Calculated properties

Mo/Rh(111) surface alloy with 0.25 ML Mo in the top layer / GGA-PBEsol (remark: the added element's arrangement is assumed) / ε$_d$ (surface-layer Mo, E$_F$ = 0) -0.64 eV / ε$_d$ (surface-layer Rh, E$_F$ = 0) -1.93 eV
Ni/Mo(110) surface alloy with 0.25 ML Ni in the top layer / r²SCAN+rVV10 (remark: the program warned about an electronic state; the added element's arrangement is assumed) / ε$_d$ (surface-layer Mo, E$_F$ = 0) -0.20 eV / ε$_d$ (surface-layer Ni, E$_F$ = 0) -1.55 eV
pseudomorphic Mo monolayer on W(110) / r²SCAN+rVV10 (remark: the added element's arrangement is assumed) / ε$_d$ (surface-layer Mo, E$_F$ = 0) -0.21 eV